First-principles data

Crystal	Space group	Functional	Permittivity at 633 nm (ε1)	Permittivity at 633 nm (ε2)
Sc4Ag3In2	C2/m, no. 12	r2SCAN meta-GGA	-0.30	18